HSE06 gives wurtzite-stannite Cu2ZnGeTe4 a calculated least direct gap of 0.65 eV.

PBE0 predicts that CsBiF6 (Fm-3m) has a calculated least direct gap of 6.79 eV and a density of 3.02 g/cm³.